Computed values

clean RuAl(110), surface Ru atom (bonded to 6 Al and 4 Ru, and to Cl of the adsorbate; 0.1 Å above the adsorbate-free surface's top heavy atom; one of 2 alike) beside intact adsorbed SiMe2Cl2, adsorbate coverage of 1.00 per nm² by RPBE ΔSCF on r2SCAN+rVV10 geometries (remark: its lab check passed, but had no case like this; at best metastable, as a reacted form is lower) -> Ru 3d5/2 binding energy shift relative to the substrate peak -0.01 eV